Computed values

CHC(ads) on O-precovered Rh(211) with an O areal density of 19.7 × 10^14 cm⁻², 1.07 nm² surface supercell by rev-vdW-DF2 (remark: the surface itself rearranges; the layer rearranges into a higher form than its reference, and a lower one may exist; an adsorbed state may be short-lived; may include a further rebuilding of the surface) => nearest surface Rh distance from adsorbate C 1.94 Å, C–C bond length in the adsorbate 1.42 Å, C-H bond length of the adsorbed species 1.10 Å
clean Ir(111), band of the antisymmetric deformation of CH3 bonded to Al and Ir (the lower in wavenumber of 2 such; one mode per cell) at the reacting site before the step Cl* + AlMe2* → AlMe2Cl (earlier: AlMe2Cl monomer dissociates at its bond to Cl), 1.0 nm² supercell by rev-vdW-DF2 (remark: such values missed their lab check in r2SCAN+rVV10) => harmonic wavenumber 1370 cm^-1
hydrogen interstitial (H_i) in low-density amorphous InGaZnO4, density 5.24 g/cc, 168-atom supercell, sample 7, EF at the CBM, referenced to ½H2 by DD-PBE0 (remark: a learned potential made the glass; not checked against measurements) => lowest defect formation energy over all sites, charge state +1 -0.65 eV, formation energy at the most stable site in charge state -1 (hydride only at charge -1) -0.21 eV
4H-carborundum in #186, N in an interstitial position adjacent to a Si-on-C antisite, 4H polytype, charge +1, C1 symmetry, atom: the defect's Si, with 1 N, 2 C and 3 Si as neighbours by r2SCAN meta-GGA => Einstein frequency along the stiffest axis (all other atoms fixed) 607 cm^-1, middle principal Einstein frequency of the atom with the rest of the lattice held fixed 537 cm^-1, Einstein wavenumber along the softest principal axis (all other atoms fixed) 352 cm^-1
GaS multilayer of 4 layers stacked AbbA-CaaC-AccA-CbbC, site order: bottom to top, uppercase = anion by r²SCAN+rVV10 => interlayer distance between the facing atomic planes of layers 1 and 2 from the bottom 3.187 Å, interlayer distance between the facing atomic planes of layers 2 and 3 from the bottom 3.204 Å, interlayer distance between the facing atomic planes of layers 3 and 4 from the bottom 3.187 Å
splitting of surface-bound SiCl2I2 into surface-bound SiClI2 and one chlorine adatom on the nickel/silicon-terminated (010) face of NiSi (b the shortest axis, c the longest) by r²SCAN+rVV10//rev-vdW-DF2 (remark: not checked against measurements) => reaction energy with each species adsorbed separately -1.57 eV
alpha-aluminium oxide, Al-site La adjacent to Al-site Ge, charge +2, spin 1/2, about C1 symmetry, nucleus: O with 3 Al at 1.87 to 1.94 Å, 1 O at 2.09 Å and 1 La at 2.21 Å, 2.09 Å from the atom with the most spin by r²SCAN on HSE06 geometries (remark: in a test radical the isotropic part was over 25% off the all-electron value) => ¹⁷O Fermi contact term -83.1 MHz, axial component of the ¹⁷O hyperfine tensor, (A∥ − A_iso)/2 -58.1 MHz
ruthenium oxide in #136, V_Ru–B complex by PBEsol on rescaled r²SCAN geometries (remark: not checked against measurements; run without spin, though r2SCAN would give the crystal moments) => common logarithm of the vacancy content per matrix atom that puts half of the B in B–vacancy complexes at 100 °C -37.6, common logarithm of the vacancy content per matrix atom that puts half of the B in B–vacancy complexes at 400 °C -21.2, common logarithm of the vacancy content per matrix atom that puts half of the B in B–vacancy complexes at 800 °C -13.6
ordered Hf0.5Zr0.5O2 in #7, O-site F adjacent to O-site F, polar orthorhombic phase, Hf and Zr in alternate (001) planes, charge -1, spin 1/2, on the O site with 1 Hf and 2 Zr at a mean 2.11 Å and the O site with 1 Hf and 2 Zr at a mean 2.11 Å, about C1 symmetry, nucleus: F with 1 Hf at 2.19 Å, 2 Zr at 2.20 to 2.34 Å and 1 O at 2.49 Å, part of the defect, 2.2 Å from the atom with the most spin by r²SCAN on HSE06 geometries (remark: this charge is never the stable one) => site spin magnetisation (Voronoi-cell integration) 0.054 electrons
Si–H bond cleavage in the silicon cluster model Si(SiH3)3-H by HF2⁻ in aqueous solution, no extra explicit H2O, [etchant] = 1 M, associative mechanism by ωB97M-V/SMD//B3LYP-D4 (remark: this method missed its lab check; the change with temperature is unreliable; with so few waters the barrier may be far off) => activation free energy at 80 °C (largest rise from the reactants or any earlier minimum) 81.3 kJ mol⁻¹, log₁₀(k_TST/s⁻¹) per bond (80 °C, [etchant] = 1 M) 0.8
amorphous In-Zn mixed oxide with a molar In-to-Zn ratio of 1:1, O atom (bonded to 3 In and 1 Zn at 1.89 to 2.48 Å), defect-free, melt-quenched sample 7 by r²SCAN with semicore states (remark: such values missed their lab check; a learned potential made the glass) => ¹⁷O quadrupolar coupling constant C_Q 2.82 MHz
adlayer of Cp on Al-terminated D023-ZrAl3(110), 1.47 nm² surface supercell by rev-vdW-DF2 (remark: not checked against measurements) => integral formation energy per adsorbate at 0.7 nm⁻², CH4(g)/H2(g) references 4.88 eV, integral formation energy per adsorbate at 1.4 nm⁻², CH4(g)/H2(g) references 4.89 eV, integral formation energy per adsorbate at 2.0 nm⁻², CH4(g)/H2(g) references 4.90 eV, integral formation energy per adsorbate at 2.7 nm⁻², CH4(g)/H2(g) references 5.00 eV, integral formation energy per adsorbate at 3.4 nm⁻², CH4(g)/H2(g) references 5.19 eV, integral formation energy per adsorbate at 4.1 nm⁻², CH4(g)/H2(g) references 5.30 eV
8-formula-unit BaTiO3 perovskite supercell with 4 Sr substituted for Ba and 4 Hf for Ti, single SQS cell clamped at its stress-free shape and volume, P1 space group, pseudocubic setting with a ≤ b ≤ c, one domain, T = 0 K by DFT-LDA (remark: the same calculation in r2SCAN+rVV10 missed its lab check; the cell is polar, so this may be a frozen ferroelectric's response) => dielectric constant along b between fields of ±1 MV/cm 60.7, induced polarization along b at 1 MV/cm (stiffer sense) 5.10 μC/cm2, energy-storage density W at E = 1 MV/cm (E ∥ b, stiffer polarity) 2.50 J/cm³, b-axis polarization induced by a 1 MV/cm field of the softer polarity 5.48 μC/cm2, energy-storage density W at E = 1 MV/cm (E ∥ b, softer polarity) 2.73 J/cm³
periclase (magnesium monoxide), Mg-site Mn, charge +2, spin 3/2, about Oh symmetry, nucleus: Mg with 6 O at 2.06 to 2.13 Å, 3.0 Å from the atom with the most spin, mean of 12 alike by r²SCAN on HSE06 geometries (remark: the isotropic part lacks core polarization) => ²⁵Mg isotropic hyperfine coupling constant -0.57 MHz, ²⁵Mg axial hyperfine parameter b (A∥ = a + 2b) -0.20 MHz
wurtzite gallium mononitride, Ga-site Mn adjacent to Ga-site Ge, spin magnetic moments of 3 and 4 μB in charge states +2 and +1, respectively by HSE06 hybrid DFT (remark: the pair isn't bound at some charges) => ΔQ (+2/+1) 1.38 amu^½ Å, largest atom displacement on changing charge state, +2/+1 0.14 Å
reaction TiI4* + Si* → TiI3* + SiI* on Si/Ti-terminated C54-TiSi2(131) (axes a < b < c) by harmonic transition-state theory on optB88-vdW//rev-vdW-DF2 (remark: the same calculation in rev-vdW-DF2 missed its lab check on barriers; a lower path, on which other bonds change too, may exist) => log₁₀(k1/s⁻¹), forward step, per site with θ = 1 for each adsorbed reactant, T = 200 °C -3.4, log₁₀(k1/s⁻¹), forward step, per site with θ = 1 for each adsorbed reactant, T = 300 °C -0.7, log₁₀(k1/s⁻¹), forward step, per site with θ = 1 for each adsorbed reactant, T = 400 °C 1.3, log10 of the reverse rate constant in s⁻¹ at 300 °C, per site at unit coverages -1.8